1. WMnB2 [Amm2]: Meep, on r2SCAN wire-grid polarizer extinction ratio at 365 nm 27.2 dB, wire grid polarizer transmission (365 nm) 65 %
2. Ni4CuBe8 [R-3m]: r2SCAN magnetic moment per atom 0.00 μB per atom
3. MgNi intermetallic [Fd-3m, cubic]: r2SCAN B_0 83 GPa
4. CsRbZrTe3 [P21/c]: r2SCAN modulus of elasticity in shear 6 GPa, elastic modulus (E) 17 GPa
5. Mg10N [P-3m1]: r2SCAN D_calc 1.89 g cm⁻³, decomposition energy ΔE_d (compound minus competing phases) 37 meV/atom, E_coh 2.16 eV/atom, total density of states (TDOS) at E_F 0.28 per eV per atom
6. Li2Mg4Si2Te [P-3m1, trigonal], carriers: holes, per-atom: 0.1: r2SCAN r2SCAN-calculated critical temperature for superconductivity at a hole doping level of 0.1 per atom 0.0 K, superconducting critical temperature T_c at a hole doping of 0.1 per atom (anisotropic theory, r2SCAN) 0.0 K, electron-phonon coupling strength calculated with r2SCAN at a hole concentration of 0.1 per atom 0.25, logarithmic average frequency of the Eliashberg function α²F(ω) from r2SCAN with 0.1 doped holes per atom 21.7 meV
7. La3Ga3Cr2O12 (lanthanum gallium chromium oxide) [Ia-3d, cubic]: r2SCAN B_0 162 GPa
8. Ag2MgSiTe4 [Pnma, orthorhombic]: HSE06 calculated E_g (direct) 1.34 eV
9. Rb3Ag2GaS4 (rubidium silver gallium sulfide) [P21/c, monoclinic]: r2SCAN+rVV10 modulus of elasticity in shear 8 GPa, elastic modulus (E) 21 GPa
10. Mg4Te3Br2 [I-4m2]: r2SCAN+rVV10 B_0 24 GPa
11. Ba3Sr3Ag4Te14 [P-3]: HSE06 calculated VBM–CBM gap 1.01 eV
12. trilithium tantalate (Li3TaO4) [C2/m, monoclinic], (110) face: PBEsol specific surface energy 0.77 J/m^2
13. Sn3WO6 (tin tungsten oxide) [P21/m, monoclinic]: HSE06 calculated E_g (direct) 3.39 eV, D_calc 5.81 g cm⁻³, decomposition energy ΔE_d (compound minus competing phases) 62 meV/atom
14. GaSiPN4 [I212121, orthorhombic]: fully quasi-harmonic phonons in HSE06 (with r2SCAN's k-mesh correction) HSE06 fully quasi-harmonic mean linear CTE at 300 K 1.9 ppm/°C
15. PbSnS2 (lead tin sulfide) [Pmc21, orthorhombic]: r2SCAN+rVV10 magnetic moment per atom 0.00 μB per atom
16. ordered LiIn0.5Al0.5 [R-3m, rhombohedral]: r2SCAN bandwidth of hyperbolic dispersion 0.00 eV, CIE 1976 a,b chroma 4, CIE L* 83, CIE a* 1, CIE b* -4, smallest principal value of ħω_p 2.60 eV
17. aluminium orthoborate (AlBO3) [C2/c, monoclinic]: r2SCAN modulus of elasticity in shear 152 GPa, elastic modulus (E) 375 GPa
18. Al7BN8 [Cm]: r2SCAN, quasi-harmonic to first order r²SCAN orientation-averaged coefficient of linear thermal expansion at 300 K 3.5 ppm/°C, r²SCAN mean coefficient of linear thermal expansion (CLTE) between 300 and 1000 K 5.5 ppm/°C, average Grüneisen parameter at 300 K (r2SCAN) 0.92, isochoric temperature derivative of pressure at 300 K from r2SCAN 2.28 MPa/K
19. TaCu3Po4 [P-43m, cubic], temperature: 900, bands: hse06, carriers: electrons, doping: 19: perturbation theory (r2SCAN) ε_∞ (AMSET input) 9.9
20. HgBe4TeSe3 [P3m1, trigonal], temperature: 300: Boltzmann equation in PET-MAD, on a structure that the potential relaxed and DFT didn't proportion of lattice thermal conductivity due to interband phonon tunnelling at 300 K (Boltzmann transport, machine-learned interatomic potential) 0.37 %, proportion of heat-carrying phonon scattering due to 4-phonon interactions at 300 K (Peierls-Boltzmann equation, machine-learning force field) 8.5 %, MLIP-BTE mean free path Λ_50 at 50% thermal conductivity accumulation at 300 K 47.4 nm, κ_lat (a axis, 300 K, MLIP-BTE) 19.84 W/(m·K), MLIP-BTE κ_l ∥ b at 300 K 19.84 W/(m·K), MLIP-based BTE lattice thermal conductivity along c at 300 K 3.89 W/(m·K)
21. ZrGeTe [P4/nmm, tetragonal]: r2SCAN B_0 40 GPa
22. KBa4Be4Nb2O6(BO3)4ICl2 [P42nm, tetragonal]: r2SCAN modulus of elasticity in shear 32.5 GPa, elastic modulus (E) 83.1 GPa
23. TaW3 [Immm], (114) surface: r2SCAN specific surface energy 3.69 J/m^2
24. MgAl2SiP4 [I-4], (121) surface: r2SCAN+rVV10 specific surface energy 1.15 J/m^2